Computed values

| crystal | symmetry | case | functional | remark | result |
|---|---|---|---|---|---|
| isolated neutral Kr–I diatomic system | - | lowest-lying state found, measured from the free-atom dissociation limit | scalar-relativistic ωB97M-V | not checked against measurements | potential energy of interaction with the atoms 1.3 Å apart 82.55 eV; potential energy of interaction with the atoms 1.4 Å apart 58.00 eV; potential energy of interaction with the atoms 1.5 Å apart 40.98 eV; potential energy of interaction with the atoms 1.6 Å apart 29.25 eV; potential energy of interaction with the atoms 1.8 Å apart 15.37 eV; potential energy of interaction with the atoms 2 Å apart 8.051 eV |
| parallel bilayer of PtS2 on GaS midway between AbbA BcA and AbbA CaB stacking | - | stacking listed bottom to top, anions in uppercase, layers strained to a common in-plane lattice constant | HSE06-D3(BJ) on r2SCAN+rVV10 geometries | not checked against measurements; sensitive to the layer spacing, which this method didn't relax | energy difference from the AbbA BcA-stacked bilayer 28.58 meV per unit cell |
| [TiOCl2(OH)2]²⁻ dianion in the aqueous phase | - | distorted trigonal bipyramidal, singlet | B3LYP-D4/C-PCM with no outer waters | - | minimum bond length r_min(Ti–Cl) 2.433 angstrom; longest Ti–Cl bond 2.557 angstrom; Ti–O(oxido) bond length 1.674 angstrom; Ti–O distance to the hydroxido ligand 1.929 angstrom |
| a-SiO2/a-InGaZnO4 stack | - | O atom (bonded to 1 Si at 1.62 Å, 1 Zn at 2.18 Å and 1 In at 2.20 Å; 0.6 Å into the amorphous InGaZnO4 from the interface) in a stack | r2SCAN ΔSCF on HSE06 geometries | atoms' shifts narrowly missed their lab check; one small model of the interface | O 1s chemical shift from the average binding energy in the bulk-like region of the amorphous InGaZnO4 0.31 eV |
| a-SiO2 surface at a coverage of 4.1 OH/nm² | - | band of the bend of OH bonded to Si (mixed with the Si-O stretch of OH bonded to Si; umbrella of SiH3 bonded to O; the 2nd highest in wavenumber of 3 such; one mode per cell) at the reacting site after the step O-H* + SiH3(NiPr2) → O-SiH3* + HNiPr2, cell area 1.5 nm² | r2SCAN+rVV10 | one small patch, and a learned potential made the glass; the product may have lower forms | participation of the named motion in the band 37 % |
| O atom loss from gaseous Co(O)H2 to form CoH2 | - | - | r2SCAN-D4//ωB97X-D3(BJ) | not checked against measurements; the double hybrid and the other functionals disagree; a species has a lower, rearranged form; the neutral has a lower form | 0 K bond dissociation energy 4.00 eV |
| bare Mo(110) surface | - | C atom (bonded to 2 H, O and C) of intact adsorbed SiMe3(OEt), coverage 0.89 × 10¹⁴ cm⁻² | r2SCAN on r2SCAN+rVV10 geometries | - | net Bader charge of the carbon atom in the ground state 0.44 e; Bader atomic charge q(C) in the core-hole final state, hole charge counted -0.61 e; increase in the adsorbate's Bader electron population with the core hole (an overestimate of the charge transfer) 0.45 |
| TaSi2 | P6222, hexagonal | V_Ta center | DFT-PBEsol | the same calculation in r2SCAN missed its lab check on diffusion in compounds | effective E_f of the defect in stoichiometric material at 300 °C 2.10 eV |
| SiO2/Si(110) structure after nitridation | - | N dangling bond (backed by two Si) (charge 0; spin moment 1 μB; 0.2 Å into the Si from the interface; nearest its centre are N at 0.0 Å, Si at 1.7 Å and Si at 1.7 Å) in a stack | PBEsol on HSE06 geometries | atoms' shifts narrowly missed their lab check; one small model of the interface; the defect has rebonded away from its first site | initial-state O 1s core-level shift (CLS) in binding energy due to the defect for a single atom at 2.8 Å from its centre (higher in value of 2 inequivalent sites there) 0.26 eV; defect-induced initial-state Si 2p core-level shift for one atom 3.0 Å from the defect center -0.19 eV; defect-induced initial-state Si 2p core-level shift for one atom 3.4 Å from the defect center -0.02 eV; defect-induced initial-state Si 2p core-level shift for one atom 3.5 Å from the defect center -0.10 eV; defect-induced initial-state O 1s core-level shift for one atom 3.6 Å from the defect center 0.14 eV; defect-induced initial-state Si 2p core-level shift for one atom 3.7 Å from the defect center 0.29 eV |
| LuAuGe | P63mc, hexagonal | geometry optimized at the r²SCAN level | HSE06 + Boltzmann transport with a constant relaxation time | the same calculation in r2SCAN missed its lab check on Hall coefficients for a constant mean free path; the mean Hall coefficient's sign depends on the scattering that is assumed | normal Hall coefficient at 295 K (low field along a, negative for n-type conduction) 158 ×10⁻¹⁰ m³/C; low-field ordinary Hall coeff. (295 K, B ∥ c, n-type negative) 182 ×10⁻¹⁰ m³/C; direction-averaged ordinary low-field Hall coefficient R_H at 295 K (negative for electrons) 166 ×10⁻¹⁰ m³/C |
| Sc2Ir | Fd-3m | r2SCAN structure | LAK + Boltzmann transport with a constant mean free path | the same calculation in r2SCAN missed its lab check | ordinary low-field Hall coefficient R_H at 295 K (negative for electrons) -2.79 ×10⁻¹⁰ m³/C |
| GaN | P63mc, hexagonal | H on N's site at the threading screw (c-type) dislocation, Burgers vector b = [0001], ξ ∥ [0001], most stable core structure found, defect spacing of 10.4 Å along the dislocation line | HSE06 on r2SCAN geometries | not checked against measurements | thermodynamically stable defect charge state at the core, midgap Fermi level 1 e; thermodynamically stable defect charge state in bulk, midgap Fermi level 2 e; +2/+1 charge-state transition energy at the dislocation core, referenced to the bulk valence band edge 1.59 eV; +1/0 charge-state transition energy at the dislocation core, referenced to the bulk valence band edge 1.63 eV; 0/-1 charge-state transition energy at the dislocation core, referenced to the bulk valence band edge 3.01 eV; charge transition level ε(+2/0) in the bulk, relative to the VBM 2.28 eV |
| an O vacancy near the interface of orthorhombic Hf0.5Zr0.5O2(100) on amorphous SiO2 | - | 1.8 Å into the orthorhombic Hf0.5Zr0.5O2 from interface 2, total charge +1, reaction: H in the O vacancy → the vacancy + H on a nearby anion | r2SCAN + harmonic transition-state theory | one path at one site in one model; an end point may not be fully relaxed; only H's modes are counted; no tunnelling; not checked against measurements | H/D KIE for the reverse step at 125 °C 4.7; H/D KIE for the reverse step at 400 °C 2.7 |
| amorphous Al2O3 with 7.2 OH per nm² | - | reaction [C6H4N3]* + MoCl5 → Cl* + [C6H4N3]MoCl4 at a full inhibitor layer of benzotriazole (bound by benzotriazole + OH* → C6H4N3* + H2O; 3.6 per nm²), less one molecule per cell,, 1.11 nm² cell, gas at 10 Pa | transition-state theory on HSE06-D3(BJ)//r2SCAN+rVV10 | not checked against measurements; from a constrained structure, not a true saddle; one patch of a glass that a learned potential made; the slab has a lower form; the true top may be higher; with estimated vibrations | log10 of the net turnover frequency in s⁻¹ at 250 °C, neglecting competing reactions -2.1; log10 of the net turnover frequency in s⁻¹ at 400 °C, neglecting competing reactions -1.9; log10 of the net turnover frequency in s⁻¹ at 550 °C, neglecting competing reactions -1.9 |
| the gas-phase reaction ZrF4(NH2Me) → ZrF4 + MeNH2 | - | - | a collision-limit estimate on r2SCAN-D4//PBE0-D3(BJ) | not checked against measurements | upper-bound log10 k(p→∞) at 200 °C, with k in s⁻¹ 6.2; upper-bound log10 k(p→∞) at 300 °C, with k in s⁻¹ 8.2; upper-bound log10 k(p→∞) at 400 °C, with k in s⁻¹ 9.5 |
| additional Ru atom in organosilicate glass (SiCOH) containing one CH3 group for every three Si | - | ε_F = E_g/2, referenced to the VBM | r2SCAN+rVV10 on r2SCAN geometries | not checked against measurements; the glass is a bond-switching model | equilibrium charge state 0.00 e |